Compound & Symmetry & System & Functional & Remark & Classical h⁺ capture barrier (CCD curve crossing, q$_{initial}$ = +4) [eV] & Marcus activation energy for hole capture by the defect in charge state +4 [eV] \\
\hline
ordered Hf$_{0.5}$Zr$_{0.5}$O$_2$ & #7 & S-on-O substitution ($\mathrm{S_{O}}$), O site, CN = 2 Hf + 2 Zr, ⟨d⟩ = 2.19 Å, M = 1 μB (q = +5) and 0 μB (q = +4), metastable geometry for q = +4 & HISS & it has rearranged away from the named sites; one charge is never the lowest (negative U); an unsure charge correction; one vibration describes it poorly; a lower structure may be missing; the host also self-traps holes; such barriers missed their lab check, and real ones can be far lower & 0.02 & 0.05 \\